Relaxed structures from a DFT study of the P vacancy at the In core of the Lomer edge dislocation in InP (F-43m)

They can include metastable forms and reference structures, such as a clean host or a free molecule. Learned potentials proposed many of the starting structures, and made any amorphous part.

The defect in the dipole's cell (In280P279, charge +2, net moment 1 μB), relaxed in r2SCAN:
559
Lattice="20.6708 -20.9767 -2.0937 20.6722 20.9767 2.0832 0 0 16.707" pbc="T T T"
P 10.96 -5.507 -0.07
P 6.993 -5.378 -0.064
In 20.71 -18.765 -0.009
P 22.872 -17.264 -0.011
P 18.735 -17.213 -0.008
In 21.259 -12.771 -0.006
In 25.398 -12.798 -0.006
In 17.203 -12.649 -0.004
In 13.13 -12.46 -0.006
P 23.344 -11.262 -0.007
P 27.552 -11.338 -0.007
P 19.276 -11.2 -0.005
P 11.02 -11.109 -0.005
P 15.224 -11.1 -0.005
In 8.936 -6.956 0.026
In 13.043 -6.89 -0.036
In 17.171 -6.833 -0.007
In 21.186 -6.737 -0.008
In 25.348 -6.73 -0.008
In 29.582 -6.642 -0.008
In 33.815 -6.642 -0.009
P 15.08 -5.436 -0.003
P 19.1 -5.223 -0.009
P 23.22 -5.222 -0.007
P 27.408 -5.172 -0.007
P 35.99 -5.171 -0.01
P 31.698 -5.057 -0.007
In 12.465 -1.292 -0.046
In 5.719 -0.864 -0.003
In 1.581 -0.77 -0.004
In 16.318 -0.839 -0.004
In 20.469 -0.768 -0.006
In 24.681 -0.738 -0.007
In 28.968 -0.651 -0.008
In 38.714 -0.737 -0.011
In 34.427 -0.65 -0.01
In 9.733 -1.087 0.173
P 20.237 -20.205 2.083
In 23.127 -15.785 2.079
In 19.004 -15.745 2.082
P 21.113 -14.252 2.08
P 25.288 -14.318 2.078
P 17.117 -14.083 2.083
In 19.285 -9.753 2.083
In 23.358 -9.758 2.082
In 27.546 -9.787 2.081
In 11.026 -9.714 2.085
In 15.196 -9.684 2.072
P 8.917 -8.36 2.098
P 13.098 -8.303 2.057
P 25.444 -8.251 2.081
P 17.254 -8.25 2.082
P 21.302 -8.218 2.08
P 29.62 -8.198 2.08
In 10.987 -4.195 2.062
In 7.022 -4.046 2.071
In 14.985 -4.021 2.085
In 18.891 -3.767 2.083
In 23.009 -3.739 2.082
In 27.259 -3.66 2.081
In 36.131 -3.66 2.08
In 31.696 -3.507 2.08
P 9.058 -2.606 2.081
P 12.925 -2.623 2.068
P 5.254 -2.277 2.094
P 16.774 -2.274 2.084
P 20.868 -2.22 2.083
P 25.038 -2.208 2.082
P 38.35 -2.206 2.078
P 29.362 -2.117 2.081
P 34.028 -2.116 2.079
In 8.528 2.026 2.088
In 13.52 2.017 2.083
In 4.222 2.178 2.08
In 17.827 2.189 2.081
In 22.008 2.211 2.081
In 26.102 2.244 2.081
In 37.289 2.246 2.077
In 29.92 2.752 2.08
In 33.472 2.753 2.079
P 11.021 3.226 2.082
P 6.477 3.604 2.075
P 15.569 3.606 2.081
P 19.85 3.719 2.081
P 23.984 3.76 2.082
P 27.811 4.063 2.081
P 35.581 4.064 2.079
P 31.696 4.466 2.08
In 8.946 8.032 2.087
In 13.103 8.03 2.086
In 17.322 8.179 2.085
In 21.461 8.207 2.083
In 25.506 8.316 2.08
In 29.584 8.513 2.082
P 11.025 9.62 2.085
P 15.168 9.638 2.084
P 19.375 9.716 2.083
P 23.444 9.779 2.081
P 27.483 9.862 2.08
In 17.38 14.25 2.082
In 21.545 14.245 2.076
In 25.58 14.179 2.054
P 19.511 15.759 2.079
P 23.633 15.763 2.074
P 25.473 12.749 4.148
In 20.704 -18.759 4.172
P 22.865 -17.257 4.171
P 18.73 -17.207 4.173
In 21.26 -12.775 4.17
In 25.4 -12.805 4.169
In 17.2 -12.645 4.168
In 13.135 -12.461 4.173
P 23.347 -11.266 4.169
P 27.551 -11.341 4.169
P 19.277 -11.202 4.171
P 11.024 -11.109 4.175
P 15.223 -11.091 4.162
In 8.939 -6.953 4.175
In 13.091 -6.939 4.168
In 17.184 -6.833 4.172
In 21.197 -6.743 4.17
In 25.353 -6.732 4.17
In 29.582 -6.644 4.169
In 33.808 -6.644 4.168
P 11.009 -5.566 4.165
P 6.944 -5.434 4.174
P 15.094 -5.431 4.174
P 19.116 -5.227 4.171
P 23.228 -5.224 4.17
P 27.411 -5.173 4.169
P 35.978 -5.172 4.167
P 31.695 -5.057 4.168
In 9.62 -1.267 4.176
In 12.425 -1.273 4.161
In 1.57 -0.764 4.176
In 5.726 -0.838 4.172
In 16.321 -0.836 4.169
In 20.473 -0.766 4.17
In 24.683 -0.737 4.17
In 38.705 -0.735 4.167
In 28.968 -0.65 4.169
In 34.422 -0.649 4.168
P 7.965 0.619 4.173
P 14.079 0.612 4.171
P 3.764 0.745 4.175
P 18.283 0.746 4.171
P 22.478 0.767 4.171
P 26.697 0.824 4.171
P 36.693 0.827 4.166
P 30.579 1.372 4.169
P 32.812 1.373 4.169
In 11.023 4.833 4.173
In 6.667 5.107 4.172
In 15.384 5.108 4.171
In 19.592 5.196 4.171
In 23.711 5.226 4.17
In 27.696 5.496 4.169
In 35.693 5.499 4.166
In 31.696 5.817 4.169
P 8.922 6.457 4.172
P 13.125 6.456 4.172
P 17.431 6.663 4.171
P 21.607 6.728 4.17
P 25.597 6.886 4.169
P 29.589 7.125 4.17
P 33.8 7.128 4.167
In 11.025 11.185 4.174
In 15.176 11.191 4.172
In 19.365 11.222 4.17
In 23.442 11.238 4.161
In 27.487 11.257 4.17
P 17.278 12.728 4.17
P 13.101 12.779 4.173
P 21.42 12.765 4.165
In 19.706 17.238 4.173
In 23.813 17.209 4.173
P 21.842 18.761 4.171
P 23.443 9.784 6.25
P 20.238 -20.206 6.26
In 23.126 -15.784 6.262
In 19 -15.739 6.262
P 25.287 -14.317 6.261
P 21.112 -14.25 6.261
P 17.114 -14.075 6.262
In 19.291 -9.755 6.259
In 23.362 -9.761 6.257
In 27.547 -9.788 6.257
In 11.022 -9.71 6.262
In 15.215 -9.705 6.261
P 8.916 -8.347 6.263
P 13.116 -8.331 6.261
P 17.261 -8.253 6.26
P 25.446 -8.253 6.258
P 21.308 -8.221 6.259
P 29.62 -8.199 6.257
In 11.016 -4.191 6.262
In 7.028 -4.023 6.264
In 15.006 -4.018 6.261
In 18.898 -3.767 6.26
In 23.011 -3.74 6.259
In 27.259 -3.661 6.258
In 36.129 -3.661 6.256
In 31.694 -3.507 6.257
P 9.089 -2.606 6.261
P 12.94 -2.605 6.261
P 5.258 -2.264 6.263
P 16.783 -2.264 6.261
P 20.872 -2.218 6.26
P 25.039 -2.208 6.259
P 38.348 -2.206 6.255
P 29.362 -2.117 6.258
P 34.027 -2.117 6.256
In 8.532 2.029 6.263
In 13.52 2.019 6.261
In 4.219 2.192 6.264
In 17.828 2.192 6.261
In 22.009 2.213 6.26
In 26.102 2.245 6.259
In 37.287 2.248 6.255
In 29.919 2.754 6.258
In 33.471 2.754 6.257
P 11.024 3.23 6.262
P 6.476 3.609 6.263
P 15.57 3.608 6.261
P 19.852 3.722 6.261
P 23.984 3.762 6.26
P 27.81 4.064 6.259
P 35.579 4.067 6.256
P 31.695 4.467 6.258
In 8.945 8.027 6.262
In 13.102 8.027 6.261
In 17.321 8.176 6.259
In 21.461 8.209 6.256
In 25.502 8.316 6.258
In 29.584 8.517 6.256
P 11.024 9.618 6.261
P 15.167 9.637 6.26
P 19.373 9.716 6.258
P 27.48 9.862 6.259
In 25.528 14.138 6.257
In 17.364 14.244 6.261
In 21.517 14.233 6.26
P 23.598 15.748 6.26
P 19.487 15.753 6.26
P 18.734 -17.211 8.349
In 21.258 -12.771 8.348
In 25.397 -12.797 8.346
In 13.134 -12.46 8.35
P 23.344 -11.261 8.348
P 27.551 -11.338 8.347
P 19.275 -11.199 8.349
P 11.024 -11.109 8.35
In 8.938 -6.953 8.35
In 17.184 -6.833 8.347
In 21.197 -6.744 8.348
In 25.353 -6.733 8.346
In 29.582 -6.644 8.345
In 33.808 -6.644 8.345
P 15.093 -5.431 8.348
P 19.115 -5.227 8.348
P 23.228 -5.224 8.347
P 27.41 -5.173 8.346
P 35.978 -5.173 8.344
P 31.695 -5.057 8.345
In 9.617 -1.272 8.348
In 20.472 -0.766 8.349
In 24.683 -0.737 8.348
In 38.705 -0.735 8.344
In 28.968 -0.65 8.346
In 34.423 -0.649 8.345
P 18.282 0.746 8.35
P 22.477 0.767 8.348
P 26.697 0.823 8.347
P 36.693 0.827 8.344
P 30.579 1.372 8.346
P 32.812 1.372 8.345
In 19.595 5.201 8.349
In 23.709 5.226 8.348
In 27.697 5.499 8.347
In 35.695 5.499 8.345
In 31.695 5.82 8.346
P 21.609 6.735 8.349
P 25.595 6.886 8.347
P 29.589 7.129 8.346
P 33.802 7.128 8.345
In 11.024 11.183 8.35
In 15.17 11.188 8.349
In 19.354 11.216 8.348
In 23.422 11.218 8.347
In 27.489 11.261 8.346
P 17.27 12.724 8.349
P 25.45 12.723 8.347
P 13.098 12.778 8.35
P 21.407 12.755 8.348
In 19.703 17.237 8.349
In 23.814 17.209 8.348
P 21.843 18.761 8.348
In 20.709 -18.764 8.351
P 22.872 -17.263 8.352
In 17.199 -12.643 8.354
P 15.221 -11.089 8.36
In 13.091 -6.94 8.355
P 11.009 -5.566 8.359
P 6.943 -5.435 8.353
In 12.428 -1.277 8.361
In 1.57 -0.764 8.354
In 5.725 -0.838 8.355
In 16.32 -0.836 8.352
P 7.966 0.618 8.353
P 14.077 0.612 8.352
P 3.764 0.745 8.353
In 11.024 4.834 8.351
In 6.666 5.108 8.354
In 15.385 5.109 8.351
P 8.922 6.457 8.353
P 13.126 6.457 8.351
P 17.432 6.665 8.35
P 20.247 -20.213 10.44
In 23.126 -15.779 10.436
In 19.003 -15.743 10.437
P 25.285 -14.31 10.435
P 21.111 -14.248 10.436
P 17.116 -14.082 10.438
In 19.284 -9.752 10.437
In 23.357 -9.756 10.436
In 27.546 -9.785 10.435
In 11.026 -9.714 10.439
P 8.917 -8.36 10.428
P 25.443 -8.25 10.436
P 17.253 -8.249 10.439
P 21.301 -8.217 10.439
P 29.62 -8.197 10.435
In 14.985 -4.022 10.437
In 18.89 -3.767 10.437
In 23.008 -3.739 10.436
In 27.258 -3.661 10.434
In 36.131 -3.66 10.432
In 31.695 -3.507 10.433
P 9.059 -2.608 10.445
P 5.254 -2.277 10.434
P 16.773 -2.274 10.437
P 20.867 -2.221 10.437
P 25.038 -2.208 10.436
P 38.35 -2.206 10.432
P 29.362 -2.118 10.434
P 34.028 -2.117 10.433
In 8.527 2.027 10.438
In 13.52 2.018 10.44
In 4.221 2.179 10.448
In 17.827 2.19 10.44
In 22.008 2.211 10.438
In 26.102 2.245 10.436
In 37.289 2.246 10.433
In 29.92 2.753 10.434
In 33.472 2.753 10.434
P 11.021 3.227 10.442
P 15.569 3.607 10.441
P 19.851 3.72 10.437
P 23.983 3.761 10.437
P 27.81 4.064 10.434
P 35.581 4.065 10.434
P 31.696 4.467 10.433
In 8.946 8.032 10.439
In 13.103 8.03 10.438
In 17.322 8.179 10.438
In 21.461 8.211 10.44
In 25.503 8.317 10.435
In 29.584 8.517 10.436
P 11.025 9.621 10.439
P 15.167 9.639 10.439
P 19.374 9.718 10.44
P 23.444 9.785 10.445
P 27.48 9.863 10.434
In 25.527 14.138 10.437
In 17.364 14.244 10.438
In 21.517 14.232 10.436
P 23.597 15.748 10.435
P 19.487 15.753 10.437
In 15.195 -9.684 10.45
P 13.097 -8.302 10.467
In 10.988 -4.197 10.463
In 7.021 -4.047 10.456
P 12.925 -2.623 10.456
P 6.477 3.605 10.45
In 9.734 -1.083 12.35
In 20.71 -18.761 12.525
P 22.87 -17.258 12.524
P 18.734 -17.21 12.525
In 21.259 -12.771 12.524
In 25.398 -12.796 12.524
In 17.203 -12.648 12.526
In 13.13 -12.46 12.529
P 23.344 -11.26 12.524
P 27.552 -11.337 12.523
P 19.275 -11.2 12.525
P 11.02 -11.109 12.529
P 15.224 -11.1 12.528
In 8.935 -6.956 12.5
In 17.17 -6.832 12.528
In 21.185 -6.737 12.527
In 25.348 -6.729 12.524
In 29.582 -6.642 12.523
In 33.815 -6.642 12.523
P 15.079 -5.435 12.525
P 19.099 -5.223 12.529
P 23.22 -5.222 12.526
P 27.408 -5.172 12.523
P 35.99 -5.171 12.522
P 31.698 -5.057 12.522
In 5.718 -0.864 12.53
In 1.581 -0.77 12.533
In 16.318 -0.838 12.525
In 20.469 -0.768 12.526
In 24.681 -0.738 12.524
In 28.968 -0.651 12.524
In 38.714 -0.737 12.521
In 34.427 -0.65 12.522
P 14.086 0.616 12.534
P 3.772 0.73 12.539
P 18.28 0.741 12.528
P 22.475 0.764 12.526
P 26.696 0.822 12.524
P 36.699 0.823 12.522
P 30.58 1.371 12.522
P 32.814 1.371 12.522
In 11.023 4.839 12.526
In 6.664 5.12 12.53
In 15.386 5.114 12.525
In 19.593 5.198 12.525
In 23.712 5.227 12.525
In 27.696 5.496 12.522
In 35.692 5.5 12.522
In 31.696 5.818 12.522
P 8.923 6.462 12.528
P 13.126 6.459 12.527
P 17.433 6.667 12.526
P 21.608 6.729 12.526
P 25.597 6.886 12.524
P 29.589 7.125 12.521
P 33.8 7.129 12.522
In 11.026 11.186 12.528
In 15.176 11.192 12.528
In 19.365 11.223 12.529
In 23.442 11.239 12.534
In 27.487 11.257 12.523
P 17.279 12.728 12.529
P 25.473 12.75 12.546
P 13.102 12.78 12.528
P 21.419 12.765 12.531
In 19.706 17.238 12.524
In 23.813 17.209 12.522
P 21.841 18.76 12.524
In 13.043 -6.89 12.561
P 10.959 -5.507 12.596
P 6.992 -5.378 12.591
In 12.465 -1.29 12.569
P 7.927 0.609 12.558
P 20.247 -20.214 14.608
In 23.126 -15.779 14.612
In 19.003 -15.743 14.613
P 25.285 -14.31 14.612
P 21.111 -14.248 14.613
P 17.116 -14.082 14.614
In 19.287 -9.754 14.614
In 23.358 -9.756 14.613
In 27.546 -9.785 14.612
In 11.005 -9.706 14.616
In 15.206 -9.698 14.615
P 8.914 -8.329 14.616
P 13.104 -8.332 14.616
P 17.256 -8.253 14.614
P 25.444 -8.25 14.612
P 21.302 -8.218 14.613
P 29.621 -8.198 14.611
In 10.519 -3.988 14.616
In 14.858 -4.041 14.615
In 7.587 -3.894 14.617
In 18.824 -3.76 14.614
In 22.983 -3.737 14.613
In 27.252 -3.66 14.611
In 36.16 -3.659 14.61
In 31.702 -3.509 14.611
P 12.72 -2.729 14.614
P 5.565 -2.34 14.617
P 16.667 -2.294 14.614
P 20.824 -2.229 14.613
P 25.023 -2.212 14.612
P 38.401 -2.216 14.609
P 29.361 -2.12 14.611
P 34.046 -2.121 14.61
In 13.528 2.031 14.615
In 8.539 2.054 14.617
In 4.222 2.19 14.618
In 17.829 2.191 14.614
In 22.009 2.212 14.613
In 26.103 2.245 14.612
In 37.29 2.247 14.608
In 29.92 2.752 14.61
In 33.472 2.753 14.61
P 11.026 3.234 14.616
P 6.474 3.617 14.617
P 15.576 3.616 14.615
P 19.852 3.721 14.614
P 23.984 3.761 14.613
P 27.811 4.063 14.611
P 35.581 4.065 14.61
P 31.696 4.466 14.61
In 8.946 8.034 14.616
In 13.103 8.031 14.616
In 17.322 8.179 14.615
In 21.461 8.207 14.613
In 25.506 8.317 14.613
In 29.584 8.513 14.61
P 11.026 9.622 14.616
P 15.168 9.639 14.616
P 19.375 9.717 14.615
P 23.444 9.779 14.613
P 27.483 9.863 14.613
In 21.545 14.245 14.621
In 25.579 14.179 14.64
In 17.38 14.25 14.617
P 19.51 15.759 14.618
P 23.632 15.763 14.621
P 7.927 0.608 16.674
P 14.085 0.615 16.695
P 3.772 0.729 16.696
P 18.28 0.74 16.699
P 22.475 0.764 16.7
P 26.696 0.822 16.7
P 36.699 0.823 16.695
P 30.58 1.371 16.699
P 32.813 1.371 16.698
In 11.023 4.839 16.706
In 6.664 5.12 16.703
In 15.386 5.114 16.705
In 19.594 5.199 16.702
In 23.711 5.226 16.701
In 27.697 5.496 16.699
In 35.693 5.498 16.698
In 31.694 5.817 16.699
P 8.923 6.462 16.704
P 13.126 6.459 16.704
P 17.434 6.667 16.703
P 21.609 6.73 16.702
P 25.598 6.885 16.7
P 29.589 7.126 16.699
P 33.8 7.126 16.698
In 11.026 11.186 16.705
In 15.176 11.192 16.704
In 19.364 11.221 16.703
In 23.435 11.226 16.701
In 27.504 11.263 16.7
P 17.279 12.727 16.703
P 25.467 12.727 16.701
P 13.102 12.78 16.704
P 21.419 12.761 16.702
In 19.784 17.245 16.702
In 24.01 17.214 16.701
P 21.977 18.732 16.701
